SrLa8Co4 (space group No. 87) / DFT (r2SCAN) / density 5.75 g/cm³ / energy above competing phases 86 meV/atom / cohesive energy 3.98 eV/atom / states at Fermi level 0.87 per eV per atom
FeRh4Ga3 (space group No. 123) / r2SCAN, for the best-conducting or the mean polarisation (remark: above a zero of ε1 at 0.43 eV that is too damped to count) / energy of the lowest plasmon for the best-conducting or the mean polarisation 19.17 eV
HfPd15Sn4 (space group No. 123) / r2SCAN+rVV10 / shear modulus 72 GPa / Young's modulus 190 GPa
Cu3VS4 (space group No. 215) / hybrid DFT (HSE06) / calculated least direct gap 2.38 eV / density 3.77 g/cm³ / energy above competing phases -101 meV/atom [observed: density 3.86 g/cm³ (sulvanite)]